Simulation summary

Formula  Case  Functional  Remark  Lower principal strain of the electrode to fit the film (positive if tensile) [%]  Higher principal strain of the electrode to fit the film (positive if tensile) [%]
(100)-oriented tetragonal Hf0.5Zr0.5O2 film (P42/nmc) sandwiched between short-circuited tantalum-terminated TaN(111) electrodes  8 cation planes thick, ordered alloy, clamped to the polar phase's lattice, pseudocubic indices, fourfold axis in the plane along the polar phase's long axis, rock-salt TaN strained to fit the film, abrupt single-domain model  r2SCAN+rVV10  not checked against measurements  -2.6  -2.4